La5Sn3 (P63/mcm), neutral La vacancy (15-fold site), 32-atom cell | r2SCAN | electronic density of states near the Fermi level (within about 0.4 eV) 0.890 states/eV per atom
trigonal ordered In0.25Ga0.75Se0.5S0.5 (P3m1), Sn_In center, site fraction 1/4 | r2SCAN+rVV10 (remark: doubtful: it includes the strain energy of another functional's geometry) | ΔE_sub 1.7 eV
AuCd3 (Pm-3m), (111) surface, 9.8 Å film | SevenNet-0 (machine-learned potential) | surface formation energy 0.4 J/m²
rhombohedral Sb (R-3m), (0001) surface, 14.7 Å film | WC (remark: doubtful: the k-mesh, or the interpolation on it, may be too coarse) | electronic density of states near the Fermi level (within about 0.2 eV) 0.126 states/eV per atom
LaSi2TaO8 (I-4m2), (100) surface, 3.4 Å film | HSE06@PBE | calculated minimum direct energy gap 3.814 eV
(100)-oriented tetragonal Ag2BaAs2 surface (I4/mmm), t_film = 9.0 Å | PBE | electron work function 3.1 eV
(11-20)-oriented hexagonal TaSiC2 surface (P6_3mc), t_film = 8.1 Å | PBE | calculated E_g 0.0 eV
6H-PbI2 (P3m1), freestanding sheet, 3L | PBE+D3(BJ) | mean nearest-neighbor separation 3.241 Å | thickness between the outermost atoms 17.81 Å | average interlayer spacing 7.006 Å
BiScSb2Se3Te3, Sn_Sb center (next to 2 Se and 4 Te) in a sheet, site fraction 1/4 | PBE (remark: doubtful) | net spin magnetization integrated over the cell 0.307 μB | max. atomic spin moment m_s 0.037 μB
trigonal TiHf2CN2 (P3m1), neutral V_Ti center, pure-element reservoirs, 24-atom supercell | PET-MAD-S 1.6 (machine-learned potential) | defect formation enthalpy ΔH_f 5.1 eV
orthorhombic TiGeSi2O8 (Immm), P_O center (next to 2 Si and 1 Ti), site fraction 1/24 | PBEsol | net spin magnetization integrated over the cell 1.074 μB | max. atomic spin moment m_s 0.342 μB
tetragonal Hf2CN (P4/mmm) | PET-OMAD-S (machine-learned potential) | enthalpy of mixing ΔH_mix from the Fm-3m end members HfN and HfC -77.86 meV atom⁻¹
(110)-oriented chalcopyrite CdGeAs2 surface, t_film = 6.3 Å | revTPSS | ionization potential (IP) 5.2 eV
Hf2TaTiSi8 (Pm) | r2SCAN | electronic density of states near the Fermi level (within about 0.4 eV) 0.316 states/eV per atom
orthorhombic Sn6V4Nb2Y (C222) | PBEsol (remark: doubtful: it includes the strain energy of another functional's geometry) | E_f -0.3 eV atom⁻¹
stishovite (SiO2) (P42/mnm), (110) surface, 6.0 Å film | LDA | electron affinity (EA) 4.4 eV; vs experimental value: SiO2 (phase not stated): electron affinity 0.9 eV
(11-20)-oriented rhombohedral MgGaInO4 surface (R3m), t_film = 5.0 Å | LDA | ionization potential (IP) 6.1 eV
(11-20)-oriented rhombohedral AlInCdO4 surface (R3m), t_film = 6.7 Å | SevenNet-l3i5+D3(BJ) (machine-learned potential) | surface formation energy 1.1 J/m²
orthorhombic Ni3CoSi8 (Cmmm), neutral V_Si center (next to 2 Co, 2 Ni and 6 Si), pure-element reservoirs, 24-atom supercell | PET-OMat-S (machine-learned potential) | defect formation enthalpy ΔH_f 1.6 eV
cubic NbC (F-43m) | PBE | electronic density of states near the Fermi level (within about 0.2 eV) 0.501 states/eV per atom | Fermi-surface average of v_F 5.296 10⁵ m/s
rhombohedral GaAlBiScO6 (R3) | PBEsol | E_f -2.4 eV atom⁻¹
(001)-oriented rock-salt NiO surface, t_film = 10.2 Å | PBEsol (remark: not the ground state) | electron work function 4.4 eV; vs experimental value: NiO (Fm-3m): work function 6.3 eV (photoemission spectroscopy)
(11-20)-oriented AlB2-type HfB2 surface (P6/mmm), t_film = 6.3 Å | PBEsol | mean nearest-neighbor separation 1.986 Å | slab thickness between the outermost nuclei 4.818 Å | closest atom–atom distance 1.743 Å
zinc-blende HgTe | r2SCAN | E_f -0.2 eV atom⁻¹; vs experimental value: formation enthalpy -7.6 kcal/mol (298 K)
trigonal Sc2Ge2Te5 (P-3m1), neutral H_i center, pure-element reservoirs, 36-atom supercell | rev-vdW-DF2 | defect formation enthalpy ΔH_f 2.1 eV
tr6-CaSi2, La_Ca center, site fraction 1/8 | PBE+D3(BJ) (remark: doubtful: it includes the strain energy of another functional's geometry) | ΔE_sub -0.3 eV
MnRh (Pm-3m), (110) surface, 12.7 Å film | PET-OMat-S (machine-learned potential) | surface formation energy 1.9 J/m²
Mo3ReS7Te (P3m1) | r2SCAN+D3(BJ) | lattice constant a 3.182 Å | lattice parameter c 25.32 Å
(11-20)-oriented trigonal SnTlRbF6 surface (P3m1), t_film = 12.4 Å | HSE06 | calculated E_g 6.2 eV
trigonal ordered CdS0.5Se0.5 (P3m1) | PBE0@PBE | calculated largest spacing between adjacent energy levels near the Fermi level 2.475 eV | calculated occupied-unoccupied gap 2.475 eV
(110)-oriented sphalerite-type CdSe surface, t_film = 11.0 Å | LDA | electron affinity (EA) 4.8 eV; vs experimental value: CdSe (P63mc): electron affinity 4.95 eV (approximate value)
hexagonal AgScO2 (P6_3/mmc), neutral V_Sc center, pure-element reservoirs, 32-atom supercell | PBE | defect formation enthalpy ΔH_f 12.2 eV